Simulation summary

Q: What does DFT (PBEsol) give for Cr4GeC2As [P-6m2]?
A: The atomic volume is 10.9 Å^3/atom.

Q: What does hybrid DFT (HSE06) give for the (100) Zn2InAl2 surface [I4/mmm] (slab thickness = 4.0 Å) (remark: doubtful)?
A: The WF is 3.91 eV.

Q: What does DFT (PBEsol) give for Pd5CuSn2 [Pbam]?
A: The N(E) within ~0.4 eV of E_F is 0.357 states/eV per atom.

Task: estimate the DFT (PBEsol) result for a Lu_Y center (next to 1 Pt, 2 S and 3 Se) in Y4PtSe2S [P2/m] (1-in-16 replacement).
Answer: N(E) within ~0.4 eV of E_F 0.531 states/eV per atom

Task: estimate the DFT (r2SCAN) result for a Cl_O center (next to 2 Ru) in Ba2TaRuO6 [Cmmm] (1-in-18 replacement).
Answer: substitution energy 2.09 eV

Q: What does DFT (LDA) give for Ru9Ir5 [P3m1]?
A: The N(E) within ~0.4 eV of E_F is 0.885 states/eV per atom.

Task: estimate the DFT (PBEsol) result for Eu substituting for La in delafossite LaCuO2 [R-3m] (1 in 8).
Answer: lattice parameter a 3.804 angstrom, c lattice constant 16.75 angstrom, average of the 6 shortest interatomic distances from the doping site 2.376 angstrom and volume change per atom -1.053 %

Task: estimate the DFT (PBEsol) result for a (001)-cut slab of InSn2 (roughly 7 Å in thickness, outermost Sn sites occupied by Sb).
Answer: ⟨d_NN⟩ 3.270 angstrom, vertical height h between the lowest and highest atoms 4.654 angstrom and separation between a replacement atom and the closest atom in the rest of the thin film 3.280 angstrom

In the lab, undoped MgTi2O5 (pseudobrookite, Cmcm) shows a band gap of 3.4 eV.
Task: estimate the HISS result for a vanadium-on-Mg substitution in pseudobrookite-type magnesium dititanate (1-in-6 replacement) (remark: doubtful: the moment doesn't fit the electron count, so bands are partly filled on this k-mesh).
Answer: theoretical width of the largest electronic gap close to E_F 3.733 eV, theoretical HOMO-LUMO gap 0.000 eV, total magnetization of the cell 2 μB and maximum local spin moment 1.637 μB

Task: estimate the hybrid DFT (HSE06) result for a Lu_Y center (7-fold site) in Y4Ir2Pd [R-3m] (1-in-16 replacement).
Answer: N(E) within ~0.4 eV of E_F 0.418 states/eV per atom

Q: What does DFT (r2SCAN) give for the (001) Hf3TiIn surface [Cmcm] (slab thickness = 8.7 Å)?
A: The N(E) within ~0.2 eV of E_F is 1.062 states/eV per atom.

Task: estimate the hybrid DFT (HSE06) result for a neutral Ca vacancy in Ca3ZrTa3N8 [R-3m] (30-atom cell).
Answer: N(E) within ~0.4 eV of E_F 0.000 states/eV per atom

Task: estimate the optPBE-vdW result for a Te_Pd^0 center in Pd3Te8 [R-3] (Pd-rich limit, 33-atom supercell) (remark: doubtful: it includes the strain energy of another functional's geometry).
Answer: defect formation energy 2.42 eV

Task: estimate the DFT (r2SCAN) result for a V_Ca^0 center in Na3Ca2TaO6 [Fddd] (24 atoms per supercell).
Answer: total magnetization of the cell 2 μB and maximum local spin moment 0.568 μB

Q: What does r2SCAN+SOC give for the (11-20) Ti4AuZnC2 surface [P-6m2] (slab thickness = 4.5 Å) (remark: doubtful: it includes the strain energy of another functional's geometry)?
A: The specific surface energy is 2.23 J/m2.

Task: estimate the DFT (LDA) result for a (0001)-cut slab of Fe2Co3 (slab thickness ca. 10 Å, Miller indices {111} in the underlying cubic lattice, Ru substitution at the outermost Fe positions).
Answer: net magnetic moment μ 0.52 μB per atom